1. Fe3Ir (P6_3/mmc), biaxially strained by +1.5% in the (0001) plane: MACE-MPA-0 (machine-learned potential) strain energy 3.163 meV/atom, mean in-plane stress (negative in compression) 2.611 GPa
2. Ti2SnPtS8 (P3m1), biaxially strained by -2.4% in the (0001) plane: GFN1-xTB (tight binding) (remark: doubtful: it relaxed to a cell whose proportions differ from the given one's by over 8%) strain energy 7.556 meV/atom, mean in-plane stress (negative in compression) -3.061 GPa